{"compound": "wurtzite AlAs", "space_group": "P63mc", "system": "+2.4% uniaxial strain along [0001]", "method": "AM05", "energy relative to the unstrained cell [meV/atom]": 5.266, "uniaxial stress, positive in tension [GPa]": 3.081}
{"compound": "SnPb3F4Br4", "space_group": "Cm", "system": "-1.6% [010] uniaxial strain", "method": "r²SCAN+rVV10", "remark": "doubtful: the cells may differ in a second way, such as a distortion that only some of them made, so their differences needn't come from the stated change", "energy relative to the unstrained cell [meV/atom]": 4.029, "uniaxial stress, positive in tension [GPa]": -0.940}
{"compound": "TaNb4Mo", "space_group": "Cmmm", "system": "+2% [100] uniaxial strain", "method": "PET-OMAD-S (machine-learned potential)", "energy relative to the unstrained cell [meV/atom]": 2.824, "uniaxial stress, positive in tension [GPa]": 2.681}
{"compound": "27R-carborundum", "space_group": "R3m", "system": "under biaxial strain of +0.8% in the (0001) plane", "method": "MACE-MPA-0+D3(BJ) (machine-learned potential)", "energy relative to the unstrained cell [meV/atom]": 2.382, "mean in-plane stress, positive in tension [GPa]": 4.549}
{"compound": "lithium indium ditelluride", "space_group": "P-3m1", "system": "+0.75% [11-20] uniaxial strain", "method": "DFT-LDA", "energy relative to the unstrained cell [meV/atom]": 0.196, "uniaxial stress, positive in tension [GPa]": 0.400}
{"compound": "AgCu5", "space_group": "P4/mmm", "system": "+0.75% [110] uniaxial strain", "method": "EAM (force field)", "energy relative to the unstrained cell [meV/atom]": 0.188, "uniaxial stress, positive in tension [GPa]": 0.640}
{"compound": "cristobalite-type boron arsenate", "system": "under biaxial strain of -2.4% in the (110) plane", "method": "DFT (r2SCAN)", "energy relative to the unstrained cell [meV/atom]": 6.400, "mean in-plane stress, positive in tension [GPa]": -3.354}
{"compound": "anhydrite (calcium sulphate)", "space_group": "Cmcm", "system": "+0.8% [100] uniaxial strain", "method": "DFT (r2SCAN)", "energy relative to the unstrained cell [meV/atom]": 0.311, "uniaxial stress, positive in tension [GPa]": 0.970}
{"compound": "Ru4Al3In9", "space_group": "P1", "system": "+2.4% biaxial strain in the (001) plane", "method": "DFT (PBEsol)", "energy relative to the unstrained cell [meV/atom]": 11.55, "mean in-plane stress, positive in tension [GPa]": 3.580}
{"compound": "Ta4Au", "space_group": "Fmmm", "system": "under biaxial strain of -3% in the (010) plane", "method": "EAM (force field)", "remark": "doubtful: it relaxed to a cell whose proportions differ from the given one's by over 8%", "energy relative to the unstrained cell [meV/atom]": 28.79, "mean in-plane stress, positive in tension [GPa]": -8.889}
{"compound": "Pb4SnTe5", "space_group": "R-3m", "system": "under biaxial strain of -3% in the (0001) plane", "method": "DFT (PBEsol)", "energy relative to the unstrained cell [meV/atom]": 12.07, "mean in-plane stress, positive in tension [GPa]": -1.890}
{"compound": "ordered Cd0.4Hg0.6S0.6Se0.4", "space_group": "Imm2", "system": "+2.4% biaxial strain parallel to (001), zero out-of-plane strain", "method": "DFT (r2SCAN)", "remark": "doubtful: two programs disagree under PBEsol", "energy relative to the unstrained cell [meV/atom]": 10.81}